| crystal | space group | case | method | remark | result |
|---|---|---|---|---|---|
| LiNbIrAl | F-43m | neutral Ir-on-Al antisite, 32-atom cell | GGA-PBEsol | doubtful: the moment doesn't fit the electron count, so bands are partly filled on this k-mesh | calculated gap between filled and empty levels 0.000 eV |
| Si₁₃C | #44 | - | GFN1-xTB (tight binding) | - | calculated gap between filled and empty levels 0.180 eV |
| LaGaSe2 | C2 | neutral Se-on-Ga antisite, 32-atom cell | DFT-LDA | - | calculated gap between filled and empty levels 0.000 eV |
| GaAl₆Sb₇ | #160 | neutral antisite Ga on the Sb sublattice (site 2 of 7), cell size N_atoms = 42 | DFT-LDA | - | calculated gap between filled and empty levels 0.000 eV |
| ZrSnPtS6 | P3m1 | Sb substituting for S (site 2 of 6), 1 in 24 | HSE06+D3(BJ) | - | calculated gap between filled and empty levels 0.000 eV; largest spin moment on one atom 0.357 μB |
| K₂FeGeTe₄ | #121 | Ga on the Fe site, sublattice concentration 1/4 | r²SCAN | doubtful: the moment doesn't fit the electron count, so bands are partly filled on this k-mesh | calculated gap between filled and empty levels 0.000 eV |
| Cu3TeS3F | R3m | neutral Cu-on-S antisite, 32-atom cell | GGA-PBEsol | - | calculated gap between filled and empty levels 0.000 eV |
| ordered Sn₀.₄Ge₀.₂Si₀.₄ | #2 | As on the Ge site, sublattice concentration 1/6 | HSE | - | calculated gap between filled and empty levels 0.000 eV |
| Sr₂CoTeO₆ | #14 | Fe on the Co site, sublattice concentration 1/4 | HSE | - | calculated gap between filled and empty levels 1.569 eV; net spin moment of the cell 13 μB; largest spin moment on one atom 3.562 μB |
| O1-nickel dioxide | - | Cd on the Ni site, 16.7% Cd doping | evGW0@r2SCAN | - | calculated gap between filled and empty levels 0.849 eV |
| rock-salt PbSe | Fm-3m | Ti substituting for Pb, 1 in 16 | PBEsol+SOC | doubtful: the moment doesn't fit the electron count, so bands are partly filled on this k-mesh | calculated gap between filled and empty levels 0.000 eV |
| Ca₃NbN₃ | #63 | neutral vacancy on the Ca sublattice (5-fold site), cell size N_atoms = 28 | HSE | - | calculated gap between filled and empty levels 0.000 eV; largest spin moment on one atom 0.000 μB |
| SnPbS₂ | #47 | neutral vacancy on the S sublattice (next to 6 Pb), cell size N_atoms = 24 | HSE | - | calculated gap between filled and empty levels 0.051 eV |
| In₂Ga₅As₅Sb₂ | #8 | Sn on the Ga site (site 5 of 5), sublattice concentration 1/15 | r²SCAN | - | calculated gap between filled and empty levels 0.000 eV |
| B1 cadmium selenide | - | Li on the Cd site, 12.5% Li doping | HSE | - | calculated gap between filled and empty levels 0.000 eV |
| Ca₃Ag₃As₂Sb | #157 | neutral vacancy on the Ca sublattice, cell size N_atoms = 27 | DFT-LDA | - | calculated gap between filled and empty levels 0.000 eV |
| InGa₄Al₂As₇ | #160 | Sn on the Al site (site 2 of 2), sublattice concentration 1/8 | PBEsol+D3 | - | calculated gap between filled and empty levels 0.000 eV |
| Ga5Al2P7 | R3m | neutral P vacancy (site 3 of 7), 42-atom cell | HSE | - | calculated gap between filled and empty levels 0.000 eV |
| Ga2Al2NP3 | R3m | neutral P vacancy (next to 1 Al and 3 Ga), 32-atom cell | GGA-PBEsol | - | calculated gap between filled and empty levels 0.000 eV |
| CuSnBi | F-43m | neutral Bi-on-Cu antisite, 24-atom cell | vdW-DF2 | - | calculated gap between filled and empty levels 0.000 eV |
| zinc selenite (ZnSeO₃) | #62 | P on the O site (1-fold site), 4.17% P doping | HSE | - | calculated gap between filled and empty levels 1.838 eV; net spin moment of the cell 1 μB; largest spin moment on one atom 0.426 μB |
| wurtzite indium antimonide | - | Ir on the In site, 5.56% Ir doping | GGA-PBEsol | - | calculated gap between filled and empty levels 0.044 eV |
| scandium vanadate (ScVO₄) | #15 | In on the vanadium site, sublattice concentration 1/4 | LDA+U | - | calculated gap between filled and empty levels 0.356 eV |
| zincblende indium arsenide | #216 | neutral antisite In on the As sublattice, cell size N_atoms = 32 | r²SCAN | - | calculated gap between filled and empty levels 0.000 eV |
| AgPS | Pnma | Te substituting for S, 1 in 8 | r²SCAN | - | calculated gap between filled and empty levels 0.000 eV |
| Mg₆ZnO₇ | #139 | Ag on the Mg site (site 3 of 3), 16.7% Ag doping | r²SCAN | - | calculated gap between filled and empty levels 0.000 eV |
| Pb₅S₂SeTe₂ | #44 | Br on the S site (site 1 of 2), 10% Br doping | HSE | - | calculated gap between filled and empty levels 0.000 eV |
| ordered InAs₀.₅Sb₀.₅ | #122 | S on the As site, sublattice concentration 1/8 | HSE | - | calculated gap between filled and empty levels 0.000 eV |
| Mg2ZnSb2 | P3m1 | Cd substituting for Zn, 1 in 9 | r²SCAN | - | calculated gap between filled and empty levels 0.177 eV |
| InGa₃P₃Sb | #6 | Si on the In site, sublattice concentration 1/4 | WC | - | calculated gap between filled and empty levels 0.000 eV |
| CsAgO | #139 | neutral native O interstitial, cell size N_atoms = 36 | DD-PBE0 | - | calculated gap between filled and empty levels 2.339 eV |
| KLiZnO₂ | #12 | Fe on the Zn site, sublattice concentration 1/6 | HSE | - | calculated gap between filled and empty levels 2.243 eV; net spin moment of the cell 4 μB; largest spin moment on one atom 3.548 μB |